Compound  Space group  Functional  Average of the 6 shortest interatomic distances from the Mo site [Å]
MoTiSe<sub>2</sub>Te<sub>2</sub>  No. 10  rVV10  2.659
MoVS4  P2/m  rVV10  2.437
ordered MoS<sub>1.5</sub>Te<sub>0.5</sub>  No. 6  r2SCAN+D3(BJ)  2.482
Ti<sub>2</sub>TaMoC<sub>4</sub>  No. 10  PBEsol  2.177
ordered MoS<sub>1.25</sub>Se<sub>0.75</sub>  No. 6  rVV10  2.521
ZrMoSe<sub>4</sub>  No. 12  r2SCAN+rVV10  2.599